LDA run on periodic (110) heterostructure of alternating B1-phase MgO and CaO layers, period of 3 + 1 cation planes, relaxed to zero stress (remark: not checked against measurements) finished: energy relative to 0.75 rock-salt MgO + 0.25 rock-salt CaO = 180.4 meV per formula unit